Calculated properties

Within DFT-r2SCAN, Fe substituting for Co in CaCo2SiP (I4mm) (1 in 10) is found to have an a-axis lattice constant of 3.805 angstrom, a unit-cell parameter c of 9.802 angstrom, a ⟨d⟩ from the doped site to its 4 NNs of 2.215 angstrom and a change in cell volume per atom of 0.261 %.
As substituting for Co in Co2AlSi2 (P-3m1) (5.56% As) was studied in DFT-r2SCAN, where its a-axis lattice constant equals 3.947 angstrom, its unit-cell parameter c equals 4.568 angstrom, its ⟨d⟩ from the doped site to its 11 NNs equals 2.604 angstrom and its change in cell volume per atom equals 2.408 %.
Y2NiCuC (P4/mmm) was studied in DFT-r2SCAN, where its a-axis lattice constant equals 4.937 angstrom and its unit-cell parameter c equals 3.624 angstrom.
A Bi-on-Ti substitution (Bi_Ti) (site 2 of 3) in Ti10Ga6N (P-31m) (on 1 of 20 sublattice sites) was studied in DFT-r2SCAN, where its a-axis lattice constant equals 7.634 angstrom, its unit-cell parameter c equals 5.270 angstrom, its ⟨d⟩ from the doped site to its 8 NNs equals 2.777 angstrom and its change in cell volume per atom equals 2.096 %.
A Zn-on-Ag substitution (Zn_Ag) in Hf2AgCu (P4mm) (on 1 of 8 sublattice sites) was studied in DFT-r2SCAN, where its a-axis lattice constant equals 3.330 angstrom, its unit-cell parameter c equals 6.475 angstrom, its ⟨d⟩ from the doped site to its 9 NNs equals 2.783 angstrom and its change in cell volume per atom equals -0.409 %.
Within DFT-r2SCAN, a Pd-on-Ca substitution (Pd_Ca) in cubic CaSiO3 perovskite (on 1 of 8 sublattice sites) is found to have an a-axis lattice constant of 3.575 angstrom and a change in cell volume per atom of -0.002 %.
A Mn-on-Cu substitution (Mn_Cu) in BeCu2SiTe4 (I-42m) (on 1 of 8 sublattice sites) was studied in DFT-r2SCAN, where its a-axis lattice constant equals 5.856 angstrom, its unit-cell parameter c equals 11.95 angstrom, its ⟨d⟩ from the doped site to its 4 NNs equals 2.667 angstrom and its change in cell volume per atom equals 1.956 %.
Within DFT-r2SCAN, Ba5SrZn6Ga2 (P1) (intermediate pair) is found to have an a-axis lattice constant of 6.169 angstrom, a lattice constant b of 9.450 angstrom, a unit-cell parameter c of 15.18 angstrom and a closest separation of the Sr atom pair of 4.681 angstrom.
Within DFT-r2SCAN, RuAgF6 (R-3) is found to have an a-axis lattice constant of 5.149 angstrom and a unit-cell parameter c of 15.04 angstrom.
An Y-on-vanadium substitution (Y_V) in D022 VAl3 (on 1 of 9 sublattice sites) was studied in DFT-r2SCAN, where its a-axis lattice constant equals 3.782 angstrom, its unit-cell parameter c equals 8.374 angstrom, its ⟨d⟩ from the doped site to its 12 NNs equals 2.858 angstrom and its change in cell volume per atom equals 3.684 %.
Within DFT-r2SCAN, an I-on-Se substitution (I_Se) (site 3 of 5) in Ti3Se5 (P-1) (on 1 of 20 sublattice sites) is found to have an a-axis lattice constant of 6.271 angstrom, a lattice constant b of 7.153 angstrom, a unit-cell parameter c of 8.691 angstrom, a ⟨d⟩ from the doped site to its 4 NNs of 2.879 angstrom and a change in cell volume per atom of 2.196 %.
Within DFT-r2SCAN, a Sb-on-Ti substitution (Sb_Ti) in C15 TiCr2 (on 1 of 8 sublattice sites) is found to have an a-axis lattice constant of 6.836 angstrom, a ⟨d⟩ from the doped site to its 16 NNs of 2.882 angstrom and a change in cell volume per atom of 0.567 %.